DFT results

r²SCAN run on tungsten trioxide (WO3) (P4/mmm), neutral point defect O_{i}, under +2% of biaxial strain in the (001) plane, 32-atom cell, O-rich (remark: doubtful: it includes the strain energy of another functional's geometry) finished: defect formation energy = 3.19 eV
LDA run on wurtzite AlN (P63mc), (10-10) surface, 5.4 Å film finished: electron affinity = 3.29 eV; vs lab value: AlN (wurtzite, P63mc): electron affinity 1.9 eV (298 K)
PBEsol run on paramelaconite (Cu4O3), neutral point defect V_{Cu} (2-fold site), 28-atom cell finished: density of states within about 0.4 eV of the Fermi level = 0.534 states/eV per atom, largest spin moment on one atom = 0.027 μB
PW91 run on CSi7 (R3m) finished: density of states within about 0.4 eV of the Fermi level = 0.082 states/eV per atom